Simulation summary

Q: What does hybrid DFT (HSE06) give for Hf₂Nb₄ScZr (space group Cm) (remark: doubtful: it includes the strain energy of another functional's geometry)?
A: The formation energy is 0.14 eV per atom.

Q: What does DFT (PBEsol) give for Hf₃N₈Sc₃W (space group R3̄m)?
A: The formation energy is -1.76 eV per atom.

Q: What does DFT (PBEsol) give for As₃Ca₂Cr (space group P1̄)?
A: The formation energy is -0.69 eV per atom.

Task: estimate the rSCAN result for AlAsO₄ (space group Cmcm) (remark: doubtful: it includes the strain energy of another functional's geometry).
Answer: formation energy -2.11 eV per atom
Measurements on AlAsO4 (P3121) find a formation enthalpy of -1431.1 kJ/mol (298.15 K).

Q: What does AM05 give for GeHg₂P₄Sn (space group I4̄)?
A: The formation energy is -0.10 eV per atom.

Q: What does PET-OMat-S (machine-learned potential) give for AlInSb₂ (space group P3m1)?
A: The formation energy is -0.11 eV per atom.

Task: estimate the SCAN+rVV10 result for In2PAs (space group P3m1) (remark: doubtful: it includes the strain energy of another functional's geometry).
Answer: formation energy -0.01 eV per atom

Task: estimate the DFT (r2SCAN) result for CSi₄Sn₅ (space group Imm2).
Answer: formation energy 0.46 eV per atom

Q: What does rSCAN give for Ir₃V₂Zn (space group P4/mmm) (remark: doubtful: it includes the strain energy of another functional's geometry)?
A: The formation energy is -0.50 eV per atom.

Q: What does DFT (r2SCAN) give for Ba4SrPbN2Bi2 (space group Cmmm)?
A: The formation energy is -0.80 eV per atom.

Task: estimate the DFT (r2SCAN) result for BrClIn₂O₆ (space group R3m).
Answer: formation energy -0.18 eV per atom

Task: estimate the DFT (PBEsol) result for Cs2MgI4 (space group P21/m).
Answer: formation energy -1.53 eV per atom

Q: What does DFT (r2SCAN) give for Ba₃Ge₂O₆Sr (space group P3̄m1)?
A: The formation energy is -2.55 eV per atom.

Task: estimate the MACE-MPA-0 (machine-learned potential) result for Mo₃S₂Se₆Ti (space group P3m1) (remark: doubtful: it includes the strain energy of another functional's geometry).
Answer: formation energy -0.77 eV per atom

Q: What does DFT (PBEsol) give for Cs2Na2HfS4 (space group C222)?
A: The formation energy is -1.34 eV per atom.

Task: estimate the MACE-MPA-0 (machine-learned potential) result for Ti2TaNbNi2Al10 (space group I4/mmm).
Answer: formation energy -0.31 eV per atom